Simulation summary

At the MS-PBEl level, O3TiZn (R32) (remark: doubtful: it includes the strain energy of another functional's geometry) shows a total energy minus that of the R-3 configuration in which 25% of pairs are unlike of 42.78 meV per atom.

According to DFT (PBEsol), CdO3Sn (R32) (R3 ordering, 75% unlike pairs) has a total energy minus that of the R-3 configuration in which 25% of pairs are unlike of 40.60 meV per atom.

According to rigid-ion Morse (force field), NiGeO3 (R-3) (R-3 order with 62% unlike pairs) (remark: not the ground state) has a total energy minus that of the R-3 configuration in which 25% of pairs are unlike of 148.0 meV per atom.